DFT results

crystal  space group  functional  result
La3Ni6Zn5  Immm  DFT (r2SCAN)  average partial charge on lanthanum by Bader partitioning 1.36 e; average partial charge on nickel by Bader partitioning -0.50 e; average partial charge on zinc by Bader partitioning -0.22 e
Mg2In2S5  P-3m1  r2SCAN+rVV10  average partial charge on magnesium by Bader partitioning 1.71 e; average partial charge on indium by Bader partitioning 1.31 e; average partial charge on sulfur by Bader partitioning -1.21 e
Ba-Pt-Zn compound Ba3Pt2Zn4  C2/m  DFT (r2SCAN)  average partial charge on barium by Bader partitioning 1.23 e; average partial charge on platinum by Bader partitioning -1.39 e; average partial charge on zinc by Bader partitioning -0.23 e
Ba-In-Al compound Ba3In2Al2  C2/m  DFT (r2SCAN)  average partial charge on barium by Bader partitioning 1.17 e; average partial charge on indium by Bader partitioning -1.18 e; average partial charge on aluminum by Bader partitioning -0.56 e
Y4BiPSe2  P2/m  r2SCAN+rVV10  average partial charge on yttrium by Bader partitioning 1.74 e; average partial charge on bismuth by Bader partitioning -1.72 e; average partial charge on phosphorus by Bader partitioning -2.08 e; average partial charge on selenium by Bader partitioning -1.58 e
sodium praseodymium sulfide NaPrS2  R-3m  DFT (r2SCAN)  average partial charge on sodium by Bader partitioning 0.87 e; average partial charge on praseodymium by Bader partitioning 1.96 e; average partial charge on sulfur by Bader partitioning -1.42 e
palladium mercury phosphide Pd5HgP  P4/mmm  DFT (r2SCAN)  average partial charge on palladium by Bader partitioning -0.04 e; average partial charge on mercury by Bader partitioning 0.12 e; average partial charge on phosphorus by Bader partitioning 0.10 e
Ir-Pt-Ga compound IrPtGa2  P4/mmm  DFT (r2SCAN)  average partial charge on iridium by Bader partitioning -0.90 e; average partial charge on platinum by Bader partitioning -0.76 e; average partial charge on gallium by Bader partitioning 0.83 e
manganese phosphide MnP2  Pnnm  DFT (r2SCAN)  average partial charge on manganese by Bader partitioning 0.69 e; average partial charge on phosphorus by Bader partitioning -0.35 e
Ti-Pd compound Ti3Pd7  C2/m  DFT (r2SCAN)  average partial charge on titanium by Bader partitioning 1.51 e; average partial charge on palladium by Bader partitioning -0.65 e
Nb5Rh6Ga  Immm  DFT (r2SCAN)  average partial charge on niobium by Bader partitioning 1.11 e; average partial charge on rhodium by Bader partitioning -1.00 e; average partial charge on gallium by Bader partitioning 0.40 e
C12H20S6  I41/a  r2SCAN+rVV10  average partial charge on carbon by Bader partitioning -0.08 e; average partial charge on hydrogen by Bader partitioning 0.03 e; average partial charge on sulfur by Bader partitioning 0.06 e
Sr-Pt-Bi compound SrPtBi2  Cmcm  r2SCAN+rVV10  average partial charge on strontium by Bader partitioning 1.44 e; average partial charge on platinum by Bader partitioning -1.09 e; average partial charge on bismuth by Bader partitioning -0.17 e
TiRh8Sn2  Immm  DFT (r2SCAN)  average partial charge on titanium by Bader partitioning 1.56 e; average partial charge on rhodium by Bader partitioning -0.38 e; average partial charge on tin by Bader partitioning 0.73 e
Zr-Fe-Al compound ZrFeAl  Amm2  DFT (r2SCAN)  average partial charge on zirconium by Bader partitioning 1.19 e; average partial charge on iron by Bader partitioning -1.12 e; average partial charge on aluminum by Bader partitioning -0.07 e
C22H28I4N4O2PtS2  P-1  r2SCAN+rVV10  average partial charge on nitrogen by Bader partitioning -1.30 e; average partial charge on hydrogen by Bader partitioning 0.11 e; average partial charge on platinum by Bader partitioning 0.07 e; average partial charge on carbon by Bader partitioning 0.23 e; average partial charge on oxygen by Bader partitioning -1.21 e; average partial charge on sulfur by Bader partitioning 0.10 e
C12H12CdN12  P-1  r2SCAN+rVV10  average partial charge on cadmium by Bader partitioning 1.38 e; average partial charge on carbon by Bader partitioning 1.01 e; average partial charge on nitrogen by Bader partitioning -1.22 e; average partial charge on hydrogen by Bader partitioning 0.09 e
thallium lead manganese oxide Tl2PbMnO6  R3  DFT (r2SCAN)  average partial charge on thallium by Bader partitioning 1.56 e; average partial charge on lead by Bader partitioning 1.44 e; average partial charge on manganese by Bader partitioning 1.98 e; average partial charge on oxygen by Bader partitioning -1.09 e
thallium cobalt fluoride Tl2CoF4  C2/m  r2SCAN+U  average partial charge on thallium by Bader partitioning 0.86 e; average partial charge on cobalt by Bader partitioning 1.53 e; average partial charge on fluorine by Bader partitioning -0.81 e
312 MAX phase Hf3SnC2  -  DFT (r2SCAN)  average partial charge on hafnium by Bader partitioning 1.79 e; average partial charge on tin by Bader partitioning -0.98 e; average partial charge on carbon by Bader partitioning -2.19 e
calcium rhodium germanide Ca2Rh2Ge  Fdd2  DFT (r2SCAN)  average partial charge on calcium by Bader partitioning 1.35 e; average partial charge on rhodium by Bader partitioning -1.22 e; average partial charge on germanium by Bader partitioning -0.26 e
NaZr2(PO4)3  R-3c  DFT (r2SCAN)  average partial charge on sodium by Bader partitioning 0.92 e; average partial charge on zirconium by Bader partitioning 2.82 e; average partial charge on phosphorus by Bader partitioning 3.92 e; average partial charge on oxygen by Bader partitioning -1.53 e
Cr2IrC  P63/mmc  DFT (r2SCAN)  average partial charge on chromium by Bader partitioning 1.14 e; average partial charge on iridium by Bader partitioning -0.80 e; average partial charge on carbon by Bader partitioning -1.49 e
antiperovskite Ti3TlN  -  DFT (r2SCAN)  average partial charge on titanium by Bader partitioning 1.25 e; average partial charge on thallium by Bader partitioning -1.72 e; average partial charge on nitrogen by Bader partitioning -2.02 e